Simulation summary

Calculations on Sr4MgSe5 (space group I4/mmm) with OFR2 yield a calculated Eg^dir of 2.223 eV.
Calculations on Cu2Li2MoO4 (space group C2/m) with PBEsol yield a ρ of 5.685 g/cc, a mean nearest-neighbor separation of 1.960 angstrom, a lattice parameter a of 10.98 angstrom, a cell length b of 2.761 angstrom, a c-axis lattice parameter of 6.612 angstrom and an angle between the a and c axes of the conventional cell of 118.8 °.
With rev-vdW-DF2, we obtain for MnNiSeS (space group Pmm2, no. 25) (uniaxial strain ∥ [010]: -1%) a D(E) averaged from about 0.2 eV below to about 0.2 eV above EF of 0.550 states/eV per atom, an avg. Fermi velocity vF of 3.027 10⁵ m/s, a strain energy per atom of 0.703 meV per atom and a uniaxial stress (tension positive) of -1.254 GPa.
Calculations on ZrNbAl₆ (space group Amm2, no. 38) (cell parameters taken from ZrNbZn₆) with PBEsol yield a D(E) averaged from about 0.4 eV below to about 0.4 eV above EF of 0.489 states/eV per atom.
With AM05, we obtain for CaPt2ZnGa (space group P4/nmm) a D(E) averaged from about 0.2 eV below to about 0.2 eV above EF of 0.366 states/eV per atom.
With RPA@PBEsol, we obtain for MgCrRh₂ (space group P4/mmm, no. 123) (remark: doubtful: it includes the strain energy of another functional's geometry) a ΔEf of -0.27 eV/atom.
Calculations on PF₃ (phosphorus trifluoride) (space group Ama2, no. 40) (+0.75% (100) biaxial strain) with rev-vdW-DF2 yield a calculated band gap of 5.68 eV.
Calculations on Ge₃AsO₄F₃ (space group R3, no. 146) (at 2 GPa) with PBEsol yield a hole effective mass (harmonic mean over directions) of 2.329 mₑ.